- C4MoSiW2 (P3m1, no. 156): HSE06 electronic density of states near the Fermi level (within about 0.4 eV) 0.371 states/eV per atom
- (010) CrV11 surface (Cmmm, no. 65), 18.8 Å thin film: PBEsol electronic density of states near the Fermi level (within about 0.2 eV) 1.577 states/eV per atom
- Ca2PtRh3 (R-3m, no. 166): MS0 electronic density of states near the Fermi level (within about 0.4 eV) 0.734 states/eV per atom
- S2Ti, nanosheet: PBEsol WF 5.76 eV